Computed values

LaIr2B2 [No. 70]; r2SCAN meta-GGA; formation energy per atom -0.8 eV/atom
NaBiHgF6 [No. 143]; HSE06 hybrid DFT; computed electronic band gap 4.7 eV